Calculated properties

Compound; Space group; Case; Method; Remark; Calculated lowest direct band-gap energy E_dir [eV]; experiment
Mg2HfS3O; Cm; -; r2SCAN+D3(BJ); -; 2.789; -
PbZnSe2; Pmn2_1; at the lattice parameters of HgZnSe2; GW (G0W0@r2SCAN); doubtful: a control may not isolate what it is meant to, or may not be quite as described; 1.512; -
Nb2O5; C2/m; -; BLYP; doubtful: a label or description may not fit the structure that was computed; 2.498; Nb2O5 (orthorhombic, Pbam): band gap = 3.5 eV
YSc2In3Se6; C2/m; -; MS2; -; 0.904; -